Simulation summary

orthorhombic HfSnGeSiO8 in Cmmm (2/2 SL) was studied in DFT-PBEsol, where its hole eff. mass (directional harmonic avg.) equals 1.519 m_e.
tetragonal MnFeNi in I4mm was studied in MEAM (force field) (remark: not the ground state), where its atomic volume equals 11.8 Å^3/atom.